First-principles data

4H-SiC (P63mc), vanadium (V, which isn't a vacancy) on Si's site next to interstitial H, 4H polytype, charge -1, spin 1/2, on the hexagonal site of Si, about Cs symmetry, nucleus: Si with 4 C at 1.84 to 1.89 Å, 3.13 Å from the atom with the most spin, mean of 2 alike / PBEsol on HSE06 geometries (remark: a mean over unlike nuclei or directions) / spin-up minus spin-down electron count in the atom's Voronoi cell: 0.008 electrons
monoclinic hafnium oxide (#14), La_Hf-Sc_Hf complex, charge -1, spin 1/2, about C1 symmetry, nucleus: Sc with 7 O at 2.03 to 2.63 Å, part of the defect, 2.04 Å from the atom with the most spin / hybrid DFT (HSE06) (remark: this charge is never the stable one) / spin-up minus spin-down electron count in the atom's Voronoi cell: -0.012 electrons / Ns↑ − Ns↓ in the atom's PAW sphere: -0.001 electrons / integrated p spin density inside the atomic PAW sphere: -0.002 electrons / d-projected spin magnetization within the atom's PAW sphere: -0.011 electrons
wurtzite gallium nitride, Be_Ga-Fᵢ complex, charge -1, spin 1/2, about Cs symmetry, nucleus: F with 1 Be at 1.54 Å, part of the defect, 2.05 Å from the atom with the most spin / hybrid DFT (HSE06) / spin-up minus spin-down electron count in the atom's Voronoi cell: 0.102 electrons / Ns↑ − Ns↓ in the atom's PAW sphere: 0.006 electrons / integrated p spin density inside the atomic PAW sphere: 0.092 electrons
monoclinic zirconia (#14), F_O-Ti_Zr complex, charge -1, spin 1, on the O site with 3 Zr at a mean 2.09 Å, about C1 symmetry, nucleus: Zr with 7 O at 2.09 to 2.27 Å, 3.28 Å from the atom with the most spin / hybrid DFT (HSE06) / spin-up minus spin-down electron count in the atom's Voronoi cell: 0.031 electrons / Ns↑ − Ns↓ in the atom's PAW sphere: 0.003 electrons / d-projected spin magnetization within the atom's PAW sphere: 0.021 electrons